DFT results

Task: estimate the PBEsol result for Li$_{2}$MoO$_{4}$·H$_{2}$O (P2$_{1}$).
Answer: density 2.62 g/cm³

Q: What does r2SCAN, from the optical spectrum give for Pb$_{3}$Pd$_{2}$ (P6$_{3}$/mmc)?
A: The plasma energy of the free electrons is 5.98 eV.

Task: estimate the r2SCAN result for Al$_{2}$Li$_{2}$O$_{10}$Si$_{3}$ (P3$_{1}$21).
Answer: energy of formation -3.02 eV/atom

Task: estimate the rev-vdW-DF2 result for IrTe$_{3}$ (R$\bar{3}$c).
Answer: density 9.51 g/cm³, energy above competing phases 27 meV/atom and states at Fermi level 0.40 per eV per atom
Experimentally, IrTe3 (phase not stated) has a density of 9.5 g/cm³ (298 K).

Task: estimate the r2SCAN result for Al$_{2}$B$_{2}$EuO$_{7}$ (R32).
Answer: energy of formation -3.04 eV/atom

Q: What does HSE06 give for zinc blende ClLi?
A: The computed least direct gap is 7.45 eV.
When ClLi (NaCl structure, Fm-3m) is measured, the band gap is 9.4 eV.

Task: estimate the phonons alone in PBEsol, at 300 K result for D022 InPd$_{3}$.
Answer: mean free path of electrons at 300 K 25.1 nm

Task: estimate the r2SCAN+rVV10 result for AgI2 (P21/c).
Answer: energy of formation -0.14 eV/atom